Computed values

O vacancy near the amorphous HfO2/amorphous InGa3Zn2O8 interface (4.2 Å from interface 2 in a-HfO2, coordinated by 3 Hf) was studied in TASK (remark: one site in one model; shallow levels aren't counted; a lower structure may be missing), where its stable charge across the gap of amorphous InGa3Zn2O8 equals 2 e.